Computed values

We ran DFT (LDA) on In_{Hg} in CsLiHgSe2 (space group Cmme, no. 67) (1 out of 6) (remark: doubtful: it includes the strain energy of another functional's geometry) and found that its substitutional energy is 0.9 eV.